Simulation summary

Calculations on 1T-ZrTe2 [P-3m1] (uniaxially strained by +4.5% along [1-100]) with rVV10 yield a D(E) averaged from about 0.2 eV below to about 0.2 eV above EF of 0.299 states/eV per atom, a Fermi-surface average of vF of 3.743 10⁵ m/s, a strain energy per atom of 11.28 meV atom⁻¹ and an applied uniaxial stress (σ > 0 for tension) of 2.603 GPa.
Calculations on NbRu5Si4 [P4/mmm] with rMS-RPBEl yield a D(E) averaged from about 0.2 eV below to about 0.2 eV above EF of 0.366 states/eV per atom.
Calculations on Y3MoRu4 [P4/mmm] with HSE06 yield a D(E) averaged from about 0.2 eV below to about 0.2 eV above EF of 0.384 states/eV per atom.
With rev-vdW-DF2, we obtain for wurtzite InAs [P63mc] a frequency of the lowest Γ-point optical mode (negative values denote imaginary frequencies) of 45.86 cm⁻¹.
Calculations on Li5H4F [R-3m] with LDA yield a calculated direct gap Eg,dir of 3.306 eV.
With LDA, we obtain for MgZnBe2Se4 [I-4] a volume per atom of 19.6 Å3/atom.
Calculations on Cu2ZnCdV2O8 [C2/m] with LDA+U (remark: doubtful: it includes the strain energy of another functional's geometry) yield a ΔH_mix relative to CuCdVO4 (Cmcm) and CuZnVO4 (Cmcm) of 0.139 meV atom⁻¹.
Calculations on CaPt2GaGe [I4mm] with r²SCAN yield a volume per atom of 18.6 Å3/atom.